Computed values

- Ta3W5 in R32: revTPSS near-Fermi-level density of states (DOS, window half-width ≈ 0.4 eV) 0.760 states/eV per atom
- Ba4Zn2In in R-3m, (10-11) surface, 14.6 Å film: r2SCAN electron work function 2.28 eV
- (010)-oriented Ba2 S3 Se1 Ti1 surface in Immm, 4.9 Å thick: HSE06 E_vac − E_CBM 2.96 eV
- Ca1 Ga2 Mg1 Pd2 in P3̄m1: PBEsol (remark: doubtful) near-Fermi-level density of states (DOS, window half-width ≈ 0.4 eV) 0.428 states/eV per atom
- Al1 Cr5 in Cmmm, Ge_Al, sublattice concentration 1/4: HSE06 (remark: doubtful: the moment doesn't fit the electron count, so bands are partly filled on this k-mesh) calculated E_LUMO − E_HOMO 0.000 eV, cell spin magnetic moment 12.25 μ_B, highest spin magnetic moment among all atomic sites 3.236 μ_B
- Ge1 La2 Zn1 in Fm3̄m, Va_La⁰, supercell of 32 atoms: r2SCAN+D3(BJ) (remark: doubtful: the average over energy may be far from the value at the Fermi level itself, and can even change the other way) near-Fermi-level density of states (DOS, window half-width ≈ 0.4 eV) 0.657 states/eV per atom
- Pb6 S1 Te5 in P1̄, Sb_Pb (next to 1 S and 5 Te), sublattice concentration 1/12: PBEsol (remark: doubtful) substitution energy E_sub 1.08 eV
- (101̄0)-oriented Ni1 Pd2 Sb6 surface in P3̄1m, 22.9 Å thick: HSE06 calculated bandgap 0.00 eV
- (001)-oriented Cs2 Po5 surface in C2/m, 5.3 Å thick: PBEsol VBM depth below vacuum 3.22 eV
- 1T-TiSe2 in P-3m1, Si substituting for Se, 1 in 18: r2SCAN+rVV10 substitution energy E_sub 3.52 eV
- Sb4SSeTe4, neutral Sb vacancy (site 2 of 4) in a sheet, 20-atom cell: HSE06 calculated largest energy gap near the Fermi level 0.793 eV, calculated E_LUMO − E_HOMO 0.000 eV
- (100)-oriented Dy1 Ni2 P2 surface in I4/mmm, 3.8 Å thick: r2SCAN (remark: doubtful: the cell isn't fully relaxed) magnetic moment per atom 0.95 μB/atom